CrNi in P4/mmm, #123 | DFT-r2SCAN | CIELAB lightness: 83 | a* coordinate in CIELAB color space: -3 | CIELAB b*: -2 | C*: 4
MnNiCuIn in F-43m, #216 | DFT-r2SCAN | CIELAB lightness: 73 | a* coordinate in CIELAB color space: 7 | CIELAB b*: 2 | C*: 7